First-principles data

Mo at the Σ3(111)[1-10] coherent twin boundary in fcc Ir (substituting for Ir, 1.3 solute atoms per nm²) was studied in r2SCAN, where its min. Mo-Ir interatomic distance, d_min equals 2.70 Å, its Bader charge of the Mo solute equals 1.23 e and its dilation normal to the GB plane relative to the clean GB equals 0.00 Å.